Simulation summary

Crystal  Case  Theory  Remark  Al 2p binding energy shift relative to defect-free bulk in the initial-state approximation (single atom 2.5 Å from the defect centre) [eV]  Al 2p binding energy shift relative to defect-free bulk in the initial-state approximation (single atom 2.7 Å from the defect centre) [eV]  Al 2p binding energy shift relative to defect-free bulk in the initial-state approximation (single atom 2.8 Å from the defect centre) [eV]  Al 2p binding energy shift relative to defect-free bulk in the initial-state approximation (single atom 2.9 Å from the defect centre) [eV]  Al 2p binding energy shift relative to defect-free bulk in the initial-state approximation (single atom 3.0 Å from the defect centre) [eV]  Al 2p binding energy shift relative to defect-free bulk in the initial-state approximation (single atom 3.1 Å from the defect centre) [eV]
α-aluminum oxide  vacancy–hydrogen complex (Vac$_{Al}$–H$_{i}$), defect charge of -2  r2SCAN meta-GGA  such values missed their lab check, which had only other elements  -0.74  -1.15  -0.51  -1.46  -1.18  -0.47